Crystal  Space group  System  Method  Remark  VBM depth below vacuum [eV]  measured
Sb2Te3  -  two-dimensional crystal  PBEsol  -  4.96  -
ScAlO3  -  thin (010)-oriented layer, thickness t ≈ 8 Å (ordered-cell indices)  HISS+SOC  -  6.91  -
PbF3  -  thin (001)-oriented layer, about 9 Å thick, with chlorine in place of the outermost fluorine  HSE06  -  8.51  -
Cu2SnCl6  R-3  sheet, 2 layers  vdW-DF-cx  -  6.03  -
orthorhombic Ba2CdAsBi(110) slab  Cmc21  13.7 Å slab  r2SCAN  -  2.62  -
monoclinic Cs2ZrCl4Br2(100) slab  C2/m  12.8 Å slab  r2SCAN  -  6.39  -
CdZn4SeTe4  R3m  (11-20) surface, 8.6 Å film  HSE06  -  5.85  -
monoclinic ZrTaO4(001) slab  P21/c  10.5 Å slab  r2SCAN-L  -  4.04  -
monoclinic ordered SrS0.25Se0.75(010) slab  P2/c  8.7 Å slab  r2SCAN  -  4.39  -
rhombohedral NiSnO3(10-11) slab  R-3  8.6 Å slab  HSE06  -  7.57  -
SrCaNF  R3m  (11-20) surface, 9.0 Å film  r2SCAN-L  -  2.55  -
orthorhombic HgS(100) slab  Pmn21  9.6 Å slab  r2SCAN  -  5.64  HgS (phase not stated): ionisation energy 5.9 eV (photoelectric threshold)
ordered ScOCl0.5Br0.5  -  selenium replacing bromine (Se_Br) in a sheet, 1/4 substitution  PBEsol  doubtful  6.80  -
InGa2P2Sb  Imm2  (010) surface, 8.2 Å film  r2SCAN+rVV10  -  4.50  -
monoclinic ordered Sn0.5Ge0.5Se0.5Te0.5(010) slab  Cc  8.4 Å slab  HSE06  -  4.90  -
orthorhombic RbSb(001) slab  P212121  12.7 Å slab  r2SCAN  -  2.24  -
Al3P2Sb  Imm2  (010) surface, 12.1 Å film  mTASK  -  4.77  -
monoclinic BaV2O6(010) slab  P21/c  7.9 Å slab  PBEsol  -  6.46  -
hexagonal Li3As(0001) slab  P63/mmc  3.9 Å slab  PBEsol  -  2.89  -
rhombohedral Pb4SnSe4Te(11-20) slab  R-3m  8.7 Å slab  HSE06  -  4.84  -
tetragonal Cs2PbCl2At2(100) slab  I4/mmm  11.3 Å slab  PBEsol  -  5.26  -
AgInTe2  Pna21  (010) surface, 9.1 Å film  r2SCAN+D3(BJ)-ATM  -  5.46  -
monoclinic Rb2HOBr(100) slab  P21/m  13.1 Å slab  PBEsol+D3(BJ)  -  4.25  -
tetragonal Na2AgCl3(001) slab  I4/mmm  8.3 Å slab  LAK  -  5.26  -